Simulation summary

[r2SCAN] orthorhombic NbGaSi (space group Fdd2), (010) face: non-dissociative H2 adsorption energy with the r2SCAN functional = -0.46 eV
[r2SCAN] Ca5Bi2O2 (space group Imma): elastic shear modulus = 31 GPa, E = 77 GPa
[r2SCAN] Y10Rh3Pd27 (space group I4/m): atomic volume = 17.1 Å^3/atom
[r²SCAN+rVV10] monoclinic GdAg16In15Se16S16 (space group P2): E_form = -0.57 eV atom⁻¹
[r2SCAN] orthorhombic Ti2AlSi3 (space group Amm2): bulk modulus B_0 = 133 GPa
[r2SCAN] BaHfTe3 (space group Pnma): magnetic moment = 0.00 μ_B/atom
[r2SCAN] orthorhombic NaLiCuP (space group Pmn2_1): E_form = -0.44 eV atom⁻¹
[r2SCAN] orthorhombic Rb2CaO2 (space group Pbcn): magnetic moment = 0.00 μ_B/atom